Computed values

According to r²SCAN, SnS$_{2}$ in Fd$\bar{3}$m has a stiffness matrix element C$_{11}$ of 72.1 GPa, a stiffness matrix element C$_{12}$ of 31.0 GPa and a stiffness matrix element C$_{44}$ of 38.4 GPa.
At the r²SCAN+U level, Co3Ti(PO4)4 in Pm shows a stiffness matrix element C$_{44}$ of 54.8 GPa, a stiffness matrix element C$_{55}$ of 48.2 GPa, a stiffness matrix element C$_{66}$ of 38.3 GPa, a stiffness matrix element C$_{15}$ of -0.2 GPa, a stiffness matrix element C$_{25}$ of 2.9 GPa and a stiffness matrix element C$_{35}$ of -9.0 GPa.
According to r²SCAN, Hf$_{2}$Ga in I4/mcm has a stiffness matrix element C$_{11}$ of 191 GPa, a stiffness matrix element C$_{12}$ of 82.5 GPa, a stiffness matrix element C$_{13}$ of 91.5 GPa, a stiffness matrix element C$_{33}$ of 214 GPa, a stiffness matrix element C$_{44}$ of 95.8 GPa and a stiffness matrix element C$_{66}$ of 64.7 GPa.
According to r²SCAN, LaRu2B2 in Fddd has a stiffness matrix element C$_{44}$ of 44.1 GPa, a stiffness matrix element C$_{55}$ of 56.1 GPa and a stiffness matrix element C$_{66}$ of 76.6 GPa.
At the r²SCAN+rVV10 level, C3H11ClNOP in P-1 shows a stiffness matrix element C$_{24}$ of -1.3 GPa, a stiffness matrix element C$_{25}$ of 0.5 GPa, a stiffness matrix element C$_{26}$ of 1.9 GPa, a stiffness matrix element C$_{34}$ of -0.3 GPa, a stiffness matrix element C$_{35}$ of 4.1 GPa and a stiffness matrix element C$_{36}$ of 0.3 GPa.
At the r²SCAN level, Ho$_{2}$Al$_{3}$Ge$_{4}$ in Cmce shows a stiffness matrix element C$_{11}$ of 98.4 GPa, a stiffness matrix element C$_{12}$ of 54.0 GPa, a stiffness matrix element C$_{13}$ of 70.6 GPa, a stiffness matrix element C$_{22}$ of 161 GPa, a stiffness matrix element C$_{23}$ of 62.3 GPa and a stiffness matrix element C$_{33}$ of 133 GPa.
According to r²SCAN+rVV10, CBrF$_{3}$ in P2$_{1}$/c has a stiffness matrix element C$_{11}$ of 17.7 GPa, a stiffness matrix element C$_{12}$ of 6.7 GPa, a stiffness matrix element C$_{13}$ of 2.9 GPa, a stiffness matrix element C$_{22}$ of 16.0 GPa, a stiffness matrix element C$_{23}$ of 5.1 GPa and a stiffness matrix element C$_{33}$ of 16.0 GPa.
According to r²SCAN, Sr$_{2}$Rh$_{4}$ZnSn$_{3}$ in P$\bar{4}$m2 has a stiffness matrix element C$_{11}$ of 139 GPa, a stiffness matrix element C$_{12}$ of 65.8 GPa, a stiffness matrix element C$_{13}$ of 90.4 GPa, a stiffness matrix element C$_{33}$ of 134 GPa, a stiffness matrix element C$_{44}$ of 33.5 GPa and a stiffness matrix element C$_{66}$ of 34.8 GPa.
According to r²SCAN+U, LiCaCoF6 in C2/c (remark: elastically unstable) has a stiffness matrix element C$_{44}$ of 35.9 GPa, a stiffness matrix element C$_{55}$ of 40.1 GPa, a stiffness matrix element C$_{66}$ of 7.0 GPa, a stiffness matrix element C$_{15}$ of 10.3 GPa, a stiffness matrix element C$_{25}$ of -5.7 GPa and a stiffness matrix element C$_{35}$ of -1.4 GPa.
At the r²SCAN level, YCoGe$_{2}$ in Cmcm shows a stiffness matrix element C$_{44}$ of 55.7 GPa, a stiffness matrix element C$_{55}$ of 37.4 GPa and a stiffness matrix element C$_{66}$ of 32.8 GPa.
At the r²SCAN level, MnGa$_{2}$SeS$_{3}$ in P1 shows a stiffness matrix element C$_{24}$ of -3.4 GPa, a stiffness matrix element C$_{25}$ of -1.0 GPa, a stiffness matrix element C$_{26}$ of -0.2 GPa, a stiffness matrix element C$_{34}$ of -2.4 GPa, a stiffness matrix element C$_{35}$ of -2.8 GPa and a stiffness matrix element C$_{36}$ of 0.6 GPa.
According to r²SCAN+U, NiTiAsO$_{6}$ in P$\bar{3}$1c has a stiffness matrix element C$_{11}$ of 326 GPa, a stiffness matrix element C$_{12}$ of 146 GPa, a stiffness matrix element C$_{13}$ of 95.3 GPa, a stiffness matrix element C$_{33}$ of 207 GPa, a stiffness matrix element C$_{44}$ of 74.6 GPa and a stiffness matrix element C$_{15}$ of -7.0 GPa.
At the r²SCAN level, Ba$_{3}$RuN$_{3}$ in P6$_{3}$/m shows a stiffness matrix element C$_{11}$ of 75.6 GPa, a stiffness matrix element C$_{12}$ of 20.1 GPa, a stiffness matrix element C$_{13}$ of 38.1 GPa, a stiffness matrix element C$_{33}$ of 105 GPa and a stiffness matrix element C$_{44}$ of 24.3 GPa.
At the r²SCAN level, SrCaNF in R3m shows a stiffness matrix element C$_{11}$ of 139 GPa, a stiffness matrix element C$_{12}$ of 41.1 GPa, a stiffness matrix element C$_{13}$ of 34.8 GPa, a stiffness matrix element C$_{33}$ of 101 GPa, a stiffness matrix element C$_{44}$ of 30.5 GPa and a stiffness matrix element C$_{14}$ of -8.1 GPa.
At the r²SCAN+U level, Co$_{3}$Mn$_{3}$Ti$_{2}$O$_{16}$ in Cm shows a stiffness matrix element C$_{44}$ of 68.6 GPa, a stiffness matrix element C$_{55}$ of 68.7 GPa, a stiffness matrix element C$_{66}$ of 98.2 GPa, a stiffness matrix element C$_{15}$ of -1.0 GPa, a stiffness matrix element C$_{25}$ of -1.6 GPa and a stiffness matrix element C$_{35}$ of 1.1 GPa.
At the r²SCAN level, Tb$_{2}$Ni$_{12}$P$_{7}$ in P$\bar{6}$ shows a stiffness matrix element C$_{11}$ of 307 GPa, a stiffness matrix element C$_{12}$ of 143 GPa, a stiffness matrix element C$_{13}$ of 125 GPa, a stiffness matrix element C$_{33}$ of 279 GPa and a stiffness matrix element C$_{44}$ of 74.8 GPa.
According to r²SCAN+U, CoP2O7 in P-1 has a stiffness matrix element C$_{11}$ of 201 GPa, a stiffness matrix element C$_{12}$ of 43.2 GPa, a stiffness matrix element C$_{13}$ of 48.9 GPa, a stiffness matrix element C$_{22}$ of 133 GPa, a stiffness matrix element C$_{23}$ of 64.2 GPa and a stiffness matrix element C$_{33}$ of 127 GPa.
According to r²SCAN, Nb$_{6}$CoAl in Pm$\bar{3}$ has a stiffness matrix element C$_{11}$ of 318 GPa, a stiffness matrix element C$_{12}$ of 106 GPa and a stiffness matrix element C$_{44}$ of 61.8 GPa.
According to r²SCAN+rVV10, C$_{4}$H$_{12}$Cl$_{4}$N$_{2}$Pt in Cmce has a stiffness matrix element C$_{11}$ of 36.7 GPa, a stiffness matrix element C$_{12}$ of 8.4 GPa, a stiffness matrix element C$_{13}$ of 7.9 GPa, a stiffness matrix element C$_{22}$ of 27.7 GPa, a stiffness matrix element C$_{23}$ of 18.3 GPa and a stiffness matrix element C$_{33}$ of 38.7 GPa.
According to r²SCAN, Hf$_{2}$Co$_{4}$Ga$_{3}$ in C2/m has a stiffness matrix element C$_{44}$ of 64.7 GPa, a stiffness matrix element C$_{55}$ of 47.9 GPa, a stiffness matrix element C$_{66}$ of 78.1 GPa, a stiffness matrix element C$_{15}$ of 14.0 GPa, a stiffness matrix element C$_{25}$ of 11.8 GPa and a stiffness matrix element C$_{35}$ of -9.3 GPa.
At the r²SCAN+rVV10 level, BaBi2F12 in P-1 shows a stiffness matrix element C$_{45}$ of 1.3 GPa, a stiffness matrix element C$_{46}$ of -1.7 GPa and a stiffness matrix element C$_{56}$ of -1.6 GPa.
At the r²SCAN level, hexagonal chlorapatite Ca$_{5}$(PO$_{4}$)$_{3}$Cl shows a stiffness matrix element C$_{11}$ of 120 GPa, a stiffness matrix element C$_{12}$ of 29.2 GPa, a stiffness matrix element C$_{13}$ of 67.0 GPa, a stiffness matrix element C$_{33}$ of 182 GPa and a stiffness matrix element C$_{44}$ of 44.3 GPa.
According to r²SCAN, Li$_{2}$Mg$_{2}$Si$_{4}$O$_{11}$ in P$\bar{1}$ has a stiffness matrix element C$_{24}$ of 3.2 GPa, a stiffness matrix element C$_{25}$ of -1.9 GPa, a stiffness matrix element C$_{26}$ of -1.6 GPa, a stiffness matrix element C$_{34}$ of -14.9 GPa, a stiffness matrix element C$_{35}$ of 0.0 GPa and a stiffness matrix element C$_{36}$ of -3.9 GPa.
According to r²SCAN+U, BaAg2NiF6 in P21/c has a stiffness matrix element C$_{11}$ of 81.5 GPa, a stiffness matrix element C$_{12}$ of 66.4 GPa, a stiffness matrix element C$_{13}$ of 47.4 GPa, a stiffness matrix element C$_{22}$ of 103 GPa, a stiffness matrix element C$_{23}$ of 57.6 GPa and a stiffness matrix element C$_{33}$ of 86.8 GPa.